Simulation summary

Within HSE06 on r2SCAN geometries, an O atom (bonded to 1 Ga and 2 Zn; 2.60 Å from the defect) at interstitial H (charge +1; as a hydroxyl; nearest metals In at 2.5 Å, In at 2.7 Å, In at 2.8 Å, Zn at 2.9 Å and Zn at 3.1 Å) in amorphous indium gallium zinc oxide with an atomic ratio of In:Ga:Zn = 2:1:3 (remark: such values missed their lab check; a learned potential made the glass) is found to have a ¹⁷O C_Q of 4.38 MHz.
cubic nickel disilicide (Fm-3m) (fluorite-type structure, in shear on (001) along [110], other stresses relaxed) was studied in r2SCAN (remark: past the first instability in r2SCAN), where its minimum eigenvalue of the acoustic tensor at 31.5% shear strain equals -0.7 GPa, its minimum eigenvalue of the acoustic tensor at 35% shear strain equals -9.0 GPa and its minimum eigenvalue of the acoustic tensor at 38.5% shear strain equals -17.3 GPa.
Within rev-vdW-DF2//r2SCAN+rVV10, the reaction O-Ta(NMe2)4* + H2 → O-TaH(NMe2)3* + HNMe2 (co-reactant's ligand exchange; following O-H* + Ta(NMe2)5 → O-Ta(NMe2)4* + HNMe2; the grafted Ta is bonded to one O of the surface) on α-cristobalite SiO2(101) at a hydroxyl coverage of 4.9 nm⁻² (one OH per silanol Si) (1.63 nm² cell) (remark: not checked against measurements) is found to have an adsorption energy E_ads of the reactant (negative = exothermic) of -0.06 eV, a ΔE from infinitely separated reactants to infinitely separated products of 0.88 eV, a ΔE_rxn (separated reactants → separated products, best site found) of 0.64 eV, a net energy change for adsorption plus surface reaction, starting from separated reactants and excluding product desorption of -0.12 eV and an E_des of the gas-phase product of 1.00 eV.
Mo replacing Al in tetragonal Al2SbAs (P-4m2) (an ordered alloy) was studied in DD-RSH-CAM, where its q_max (stable charge states) equals 1 e.
Within LAK on r2SCAN geometries, an O atom (bonded to 2 In and 2 Zn; to 1 In and 3 Zn without the defect; 2.81 Å from the defect) at an O vacancy (charge 0; the missing O was bonded to 1 In and 2 Zn; nearest metals In at 1.3 Å, Zn at 1.7 Å, Zn at 2.7 Å, Zn at 2.8 Å and Zn at 3.2 Å) in amorphous indium gallium zinc oxide with an atomic ratio of In:Ga:Zn = 5:1:6 (remark: such values missed their lab check; a learned potential made the glass; includes a lasting rearrangement of the glass) is found to have a ¹⁷O C_Q of -1.45 MHz.
Within HSE06 ΔSCF on r2SCAN+rVV10 geometries, a C atom (bonded to 3 H and In; C-In 2.20 Å) of intact adsorbed (3-dimethylaminopropyl)dimethylindium on non-crystalline InGaZnO4 carrying 6.9 OH per nm² of surface (coverage 0.86 per nm²) (remark: not checked against measurements; one small patch, and a learned potential made the glass; the surface is metastable, as it has a lower form; partly dissociated, with a bond stretched by over 18%; a bond of the surface opens) is found to have a core-level C 1s binding-energy shift (relative to C bonded to 3 H and In in gaseous InMe2(dmp)) of -0.37 eV.
Within RPBE ΔSCF on r2SCAN+rVV10 geometries, a surface Ag atom (bonded to 9 Ag, and to Cl and Mo of the adsorbate; level with the adsorbate-free surface's top heavy atom) beside the adsorbed product of the step MoCl5 → MoCl4* + Cl* on clean (111) surface of silver (coverage 0.87 per nm²) (remark: its lab check passed, but had no case like this; may be in another magnetic state; the product may have lower forms) is found to have a BE(Ag 3d5/2) relative to the Fermi edge with single-line experimental calibration of 367.17 eV and a binding energy offset of the silver 3d5/2 photoemission peak from the substrate's own peak of -1.14 eV.
Within rev-vdW-DF2, the reaction Al(CH3CH(CH2)CH3)Cl* → AlCl* + CH3CH(CH2)CH3* on Al/Cu-terminated θ-CuAl2(101) (remark: this method puts whole depositions too far uphill) is found to have a reaction energy relative to isolated adsorbed species, without coadsorbate interactions of 0.10 eV.